| Formula | Symmetry | Functional | Bulk modulus [GPa] |
|---|---|---|---|
| FrNa2I2Br | Cm | GGA-PBEsol | 14 |